Calculated properties

gas-phase DEA channel HfF<sub>3</sub>(NH<sub>2</sub>) + e⁻ → HfF<sub>3</sub> + NH<sub>2</sub>⁻; CCSD(T)//ωB97X-D3(BJ) (remark: not checked against measurements); thermochemical threshold energy at 0 K 3.90 eV
gas-phase dissociative electron attachment e⁻ + Si(allyl)Me3 → Si(allyl)Me2⁻ (rearranged) + CH3; PBE0-D3(BJ)//ωB97X-D3(BJ) (remark: not checked against measurements); thermochemical threshold energy at 0 K 2.84 eV
gas-phase ion-pair formation e⁻ + BCl(NEt2) → B(NEt2)⁺ + Cl⁻ + e⁻; PBE0-D3(BJ)//ωB97X-D3(BJ) (remark: not checked against measurements); thermochemical threshold energy at 0 K 8.14 eV
gas-phase dissociative ionization e⁻ + tBuNHNH2 → CH3C(CH2)(CH3)NHNH2 + H⁺ + 2 e⁻, parent molecule: tert-butylhydrazine; PBE0-D3(BJ)//ωB97X-D3(BJ); thermochemical threshold energy at 0 K 17.78 eV